First-principles data

| compound | system | functional | remark | result |
|---|---|---|---|---|
| (101) face of alpha-cristobalite SiO$_{2}$ carrying 4.9 hydroxyls per square nanometre as single silanols | O atom (in C2H6GaO3; bonded to 2 O) of the adsorbed product of the step O-GaMe2* + O3 → O-GaMe(OOOMe)* (earlier: GaMe3 binds at O-H and loses Me as CH4), coverage 0.61 per nm² | PBEsol ΔSCF on r2SCAN+rVV10 geometries | its lab check passed, but had no case like this; the product may have lower forms; less sure, as electrons probably drifted into a level that the hole pulls down | O 1s binding energy (referenced to the vacuum level of the adsorbate-free surface, calibrated to one measured line) 540.14 eV; O 1s chemical shift referenced to the substrate's own O 1s line 2.20 eV |
| single In adatom at an A step (with a square microfacet) of Pd(111) | - | transition-state theory on r2SCAN+rVV10 with PBEsol's prefactor | this method missed its lab check on barriers; the slab's magnetism may be an artefact | per-path rate constant for interlayer hopping down the step at 25 °C 300000 s⁻¹; per-path rate constant for interlayer hopping down the step at 100 °C 6.6e+06 s⁻¹; per-path rate constant for interlayer hopping down the step at 250 °C 2.2e+08 s⁻¹; per-path rate constant for interlayer hopping down the step at 400 °C 1.5e+09 s⁻¹ |
| a shorted capacitor of polar (Pca21) HfO2 (001) between Nb-ended NbN(111) electrodes | 8 cation planes thick, rock-salt NbN strained to fit the film, abrupt single-domain model, polarization counted from cubic fluorite | RPBE on r2SCAN+rVV10 geometries | the same calculation in r2SCAN+rVV10 missed its lab check; includes any change in the interface's bonding | change in electron barrier height on polarisation reversal (pointing away from the electrode minus towards it) -0.83 eV |
| unmodified rhodium (111) | ordered monolayer of the phosphonic acid C7H9O3P (R-PO(OH)2 → RPO3H* + ½ H2, R = benzyl), 4.02 molecules per nm², 2 per cell | rev-vdW-DF2 | this kind of calculation missed its lab check; such changes were mostly too negative | ΔΦ -1.67 eV |